With r2SCAN meta-GGA, we obtain for cubic Cu7Ti (Fm-3m) a mean atomic volume of 12.2 Å^3/atom.

Calculations on orthorhombic CrTi2 (Cmcm) (P = 4 GPa) with DFT (PBEsol) yield a mean atomic volume of 14.2 Å^3/atom.

Calculations on Cd3Hg3Se2Te4 (Cm) (+1.2% uniaxial strain along [010]) with r2SCAN meta-GGA yield a mean atomic volume of 33.3 Å^3/atom.

Calculations on trigonal Hg3STe2 (P3m1) with PET-OMat-S (machine-learned potential) yield a mean atomic volume of 33.6 Å^3/atom.